Simulation summary

We ran r2SCAN meta-GGA on Ba<sub>3</sub>HfO<sub>9</sub>Ti<sub>2</sub> [Cmmm] and found that its calculated smallest direct gap is 2.566 eV.
When GeO<sub>16</sub>Si<sub>6</sub>Sn [C2] is calculated with DFT (PBEsol), the calculated smallest direct gap is 3.927 eV.
When a two-dimensional (2D) nanosheet of HfS<sub>2</sub> is calculated with rSCAN, the calculated smallest direct gap is 2.433 eV.
We ran PBE0@PBE on Bi<sub>2</sub>Sb<sub>4</sub>SeTe<sub>8</sub> [Cm] and found that its calculated smallest direct gap is 0.995 eV.
When H<sub>6</sub>Mg<sub>2</sub>Os [Fm-3m] (+2% (111) biaxial strain, out-of-plane dimension fixed) is calculated with HSE06@PBE, the calculated smallest direct gap is 4.559 eV.
When NbO<sub>8</sub>Sc<sub>2</sub>Ta [P2] (+2.4% strain applied along the [100] axis) is calculated with HSE06 hybrid DFT, the calculated smallest direct gap is 5.210 eV.
When a two-dimensional (2D) nanosheet of GaGeSbTe<sub>4</sub> (+1.2% equibiaxial in-plane strain) is calculated with DFT (PBE) (remark: doubtful: the gap is so narrow that the bands may be crossed or inverted), the calculated smallest direct gap is 0.459 eV.
When cubic caesium cadmium fluoride [Pm3̄m, #221] (in the unit cell of CsPbF₃) is calculated with HSEsol, the calculated smallest direct gap is 5.565 eV.